At the r²SCAN + spin-orbit coupling level, Pt5SiSb (P4/mmm) (r2SCAN-relaxed structure) shows an a-axis ρ₀λ figure of merit in the constant-mean-free-path approximation of 22.3 ×10⁻¹⁶ Ω m², a (ρ₀λ)_c, constant mean free path of 11.6 ×10⁻¹⁶ Ω m² and a resistivity times electron mean free path (same λ for all states, from the directional mean of the conductivity) of 17.0 ×10⁻¹⁶ Ω m². At the harmonic transition-state theory on optB88-vdW//rev-vdW-DF2 level, PH* → H* + P* on Ni-terminated δ-Ni2Si(100) (b < a < c setting) (remark: the same calculation in rev-vdW-DF2 missed its lab check on barriers) shows a 200 °C forward rate constant, log10(k/s⁻¹) of 12.4, a 300 °C forward rate constant, log10(k/s⁻¹) of 12.6 and a 400 °C forward rate constant, log10(k/s⁻¹) of 12.7. According to r²SCAN, GaN (P63mc) with Se on 1.39% of the N sites (6.1×10²⁰ cm⁻³) (periodic array of neutral dopants, at the undoped r2SCAN lattice, no spin-orbit coupling) (remark: the same calculation in HSE06 missed its lab check) has a theoretical band-gap change ΔEg for jellium electron doping of the pure host to the same carrier concentration of -0.012 eV, an optical band gap widening (undoped host, same electron concentration, jellium background) of 1.079 eV, a m*_opt (undoped host + jellium, same electron concentration) of 0.370 m_0 and an intraband plasma frequency of the pure host at equal electron doping with a homogeneous neutralizing background of 1.51 eV. According to GGA-PBEsol, t-KNbO3, 180° domain wall, (110) wall plane (at -1% biaxial strain perpendicular to the polar axis) (remark: the same calculation in r2SCAN+rVV10 missed its lab check) has a domain wall width (2ξ, tanh profile) of 3.0 Å.